First-principles data

| crystal | symmetry | system | theory | remark | result |
|---|---|---|---|---|---|
| Hf0.5Zr0.5O2 in the monoclinic P21/c phase | - | clamped to the polar phase's (001) plane at 0% biaxial strain, in its own lowest orientation, one quasi-random Hf16Zr16O64 cell | r2SCAN+rVV10 | - | mean Hf charge state from Bader partitioning, positive for electron loss 2.72 e; mean Zr charge state from Bader partitioning, positive for electron loss 2.68 e; mean O charge state from Bader partitioning, positive for electron loss -1.35 e |
| amorphous In-Ga-Zn-O (In:Ga:Zn = 10:1:1) | - | H atom (neighbours In at 1.85 Å (which has 5 O), In at 2.14 Å (4 O); nearest O at 2.56 and 2.78 Å) at an O vacancy holding one H (charge -1; as H on metal; the missing O was bonded to 3 In; nearest metals In at 2.1 Å, In at 2.1 Å, In at 3.1 Å, In at 3.6 Å and Ga at 3.7 Å) | HSE06 on r2SCAN geometries | such values missed their lab check, which had only other elements; a learned potential made the glass; it may ionize in a larger cell; metals trap two of the electrons, and in HSE06 such forms are almost never as stable as charge +1; includes a lasting rearrangement of the glass | ²H quadrupole coupling C_Q (eQV_zz/h) 0.039 MHz; quadrupolar asymmetry parameter ηQ 0.50 |
| low-density non-crystalline InGaZnO4 (mass density 4.75 g/cm³) | - | O atom (bonded to 1 In and 3 Zn; 2.96 Å from the defect) at interstitial H (charge -1; as a hydroxyl; nearest metals Zn at 2.4 Å, In at 2.5 Å, Zn at 2.5 Å, Zn at 2.9 Å and Ga at 3.1 Å) | HSE06 on r2SCAN geometries | such values missed their lab check; a learned potential made the glass; metals trap two of the electrons, and in HSE06 such forms are almost never as stable as charge +1 | NQCC C_Q for ¹⁷O -1.64 MHz |
| splitting of chemisorbed SiCl2F into adsorbed SiCl2 and a fluorine adatom on Si-terminated Mo5Si3(110) | - | - | rev-vdW-DF2 | this method missed its lab check | barrier height from the adsorbed reactant to the transition state 0.58 eV |
| MgAl2O4 glass | - | reaction Mg-O + H2O → Mg-OH + H-O of one molecule with one Mg-O bond, at one 2.08 Å bond picked as typical, with the attacked Mg bonded to 5 O, and the leaving O to 1 Al and 3 Mg at angles of 89°, 109° and 128° to the bond | transition-state theory on r2SCAN+rVV10 | not checked against measurements; a learned potential made the glass; other bonds change too; may be several orders of magnitude too high; the search is unsure in glasses with a metal; no tunnelling or back reaction | log10 of the reaction rate per bond in s⁻¹ at 25 °C, in equilibrium with the gas at 1 bar -15.4 |
| Al2O3 (amorphous, 7.2 surface OH per nm²) | - | surface O atom (bonded to H and Al, and to Al of the adsorbate; 0.5 Å below the adsorbate-free surface's top heavy atom) beside intact adsorbed AlMeCl2, coverage 0.90 per nm² | r2SCAN ΔSCF on r2SCAN+rVV10 geometries | its lab check passed, but had no case like this; one small patch, and a learned potential made the glass; the surface is metastable, as it has a lower form | O 1s binding energy (referenced to the vacuum level of the adsorbate-free surface, calibrated to one measured line) 538.18 eV; O 1s binding energy shift relative to the substrate peak 2.15 eV; O 1s BE shift from the substrate line (initial-state part only) 1.33 eV; relaxation contribution to the O 1s chemical shift with respect to the substrate peak 0.82 eV |
| bare RuAl(110) | - | surface Ru atom (bonded to 6 Al and 4 Ru, and to C of the adsorbate; 0.1 Å above the adsorbate-free surface's top heavy atom; one of 2 alike) beside reacted ZnMe2 (split into CH3Zn (on Ru) and CH3 (on Al and Ru)), coverage 1.00 per nm² | PBEsol ΔSCF on r2SCAN+rVV10 geometries | its lab check passed, but had no case like this; its calibration, in a metal, may not carry over; other products may be lower | Ru 3d5/2 BE (vs. EF, one-point calibration to experiment) 278.78 eV |
| Ti2N | P42/mnm | Ag migration by the vacancy mechanism, on Ti's site, paired with a vacancy of Ti, rich limits set by the pure elements or spontaneous vacancies, ignoring other compounds | r2SCAN | this method missed its lab check; diffusion in real samples may be far faster | Ti-rich activation energy for diffusion via equilibrium vacancies 5.56 eV; N-rich activation energy for diffusion via equilibrium vacancies 3.36 eV |
| gas-phase dissociation V(O)Me2 → V(O)Me + CH3 | - | - | CCSD(T)//ωB97X-D3(BJ) | not checked against measurements; some of this molecule's thresholds have a large triples correction | bond cleavage energy at 0 K 2.68 eV |
| WC-type NbN | P-6m2 | r2SCAN structure | PBEsol + Boltzmann transport with a constant mean free path | the same calculation in r2SCAN missed its lab check | normal Hall coefficient at 295 K (low field along a, negative for n-type conduction) 31.3 ×10⁻¹⁰ m³/C; low-field ordinary Hall coefficient RH at 295 K for B ∥ c 18.0 ×10⁻¹⁰ m³/C; direction-averaged ordinary low-field Hall coefficient RH at 295 K (negative for electrons) 26.9 ×10⁻¹⁰ m³/C |
| gaseous GeCl(OH)3 | - | - | PBE0-D3(BJ) | - | coordination bond length Ge-Cl, central atom to ligand 2.144 Å; coordination bond length Ge-O, central atom to ligand 1.742 Å; intrinsic atomic orbital charge on the central Ge 1.55 e; Bader charge of the central Ge atom 2.39 e |
| one Al atom in Ru(10-10) (substitutional site, top surface layer) | - | - | BEEF-vdW on rescaled rev-vdW-DF2 geometries | the same calculation in rev-vdW-DF2 missed its lab check on pure metals | substitutional formation energy E_form (Al supplied by solid aluminum, Ru removed to solid ruthenium) -1.73 eV; ΔE_seg (this site minus the equivalent site at 4.6 Å depth) -1.05 eV |
| the gas-phase dissociative ionization e⁻ + TiH2F2 → TiH2F + F⁺ + 2 e⁻ | - | - | PBE0-D3(BJ)//ωB97X-D3(BJ) | not checked against measurements | 0 K thermochemical threshold energy 23.40 eV |
| freestanding (001)-oriented ZrO2 thin film 6 cation layers thick, cut from the ferroelectric orthorhombic Pca2_1 phase | - | polar axis c, with 1 × (NH2⁻ added on the positive face and H⁺ added on the negative face) per 27 Å² cell | r2SCAN+rVV10 | not checked against measurements; sensitive to the arrangement of H; the k-mesh can miss a band edge | ionisation energy EI on the P+ side 5.10 eV; ionization energy of the negative polar surface 6.44 eV; electron affinity χ of the positively poled surface 1.65 eV; electron affinity E_vac − EC on the side with negative bound polarization charge 2.99 eV; calculated band gap (counting any surface states) 3.46 eV |
| amorphous In-Ga oxide (In:Ga = 1:2) | - | O atom (bonded to 2 In and 1 Ga; 2.84 Å from the defect) at an O vacancy (charge +2; the missing O was bonded to 2 In and 1 Ga; nearest metals Ga at 2.1 Å, In at 2.4 Å, In at 2.7 Å, Ga at 3.0 Å and Ga at 3.4 Å) | HSE06 on r2SCAN geometries | such values missed their lab check; a learned potential made the glass | NQCC C_Q for ¹⁷O 5.64 MHz |
| a free-standing (101) film of 8 cation layers cut from polar orthorhombic (Pca21) Hf0.5Zr0.5O2 | - | polar axis c, Hf and Zr in alternate planes, with 1 × (F⁻ added on the positive face and O replaced by F on the negative face) per 37 Å² cell | r2SCAN+rVV10 | the same calculation in HSE06 missed its lab check; the k-mesh can miss a band edge | E_vac − E_VBM(bulk) at the positive polar surface 7.03 eV; E_vac − E_VBM(bulk) at the negative polar surface 7.54 eV |
| GaMe3 adsorbed on dried amorphous SiO2, with strained, exposed Si and 1.4 free OH per nm² | - | coverage 0.69 per nm², reacted: split into GaC2H6 (on O) and CH3 (on Si), 1 Ga-C bond opened | HSE06-D3//r2SCAN+rVV10 | the same calculation in r2SCAN+rVV10 missed its lab check; one small patch, and a learned potential made the glass; the surface is metastable, as it has a lower form; other products may be lower | adsorption energy of the reacted state relative to the gas-phase molecule (negative if exothermic) -3.29 eV |
| Si(100)-p(2×2) (clean, buckled dimers) | - | Ga atom (in C4H10Ga; bonded to 2 C, and to Si of the surface) of reacted GaEt3 (split into C4H10Ga (on Si) and C2H5 (on Si)), coverage 0.85 per nm² | r2SCAN ΔSCF on r2SCAN+rVV10 geometries | its lab check passed, but had no case like this; its calibration, in a metal, may not carry over; other products may be lower | Ga 2p3/2 binding energy (referenced to the vacuum level of the adsorbate-free surface, calibrated to one measured line) 1121.85 eV |
| HfO2, polar orthorhombic phase (Pca21) | - | clamped to the polar phase's (111) plane at +3% biaxial strain, in its own lowest orientation | PBEsol | not checked against measurements | shortest cell edge in the pseudocubic setting 5.082 Å; length of the middle pseudocubic axis 5.088 Å; largest pseudocubic lattice parameter 5.303 Å |
| first intermediate in the aqueous cleavage of the Si-O bond of SiF3-OAs(OH)2 (a cluster model of arsenic-doped oxide) by HF with H3O⁺ | - | 3 further explicit waters, etchant at 1 mol/L, its parts already together, associative path; at this point: adduct | ωB97M-V/SMD//B3LYP-D4 | - | Wiberg bond order between the central Si and the leaving O 0.71; IAO charge on the central Si atom 2.03 e; leaving O atom charge (IAO) -0.96 e |
| single Ni atom on unsupported pristine trigonal-prismatic (1H) monolayer WSe2 at 6% equibiaxial tensile strain | - | at the transition state for passing through | r2SCAN+rVV10 | - | E_def of the sheet 1.44 eV |
| bixbyite indium oxide | Ia-3, No. 206 | interstitial O (O_{i}), charge -1, spin 1/2, about C1 symmetry, nucleus: O with 4 In at 2.10 to 2.42 Å and 1 O at 2.23 Å, 2.23 Å from the atom with the most spin | HSE06 | this charge is never the stable one | ¹⁷O hyperfine coupling (Axx + Ayy + Azz)/3 -72.9 MHz; anisotropic ¹⁷O hyperfine coupling constant b (A∥ = a + 2b) -43.3 MHz; e²qQ/h for ¹⁷O -3.55 MHz; electric field gradient asymmetry parameter 0.41; N↑ − N↓ in the atom's Voronoi cell 0.259 electrons; PAW-sphere s spin population of the atom 0.011 electrons |
| Al on Ti's site in a stack of amorphous HfO2 between TiN(111) electrodes with 5.2 more O per nm² | - | in the electrode's outer plane at interface 1, at a site bonded to 3 N + 3 O, 8.6×10¹³ per cm² | r2SCAN | one site in one model | length of the shortest bond formed by the Al atom, with O 1.92 Å; qB(Al), the net Bader charge 2.57 e |
| Mo(110) slab with a single S-for-Mo substitution at 4.4 Å depth | - | - | rev-vdW-DF2 | - | height of S relative to the top atomic plane of the clean surface -4.68 Å; off-site displacement of S 0.31 Å; nearest S–Mo separation 2.47 Å; partial charge on S from Bader analysis -0.92 e; largest atomic displacement in the host lattice 0.08 Å |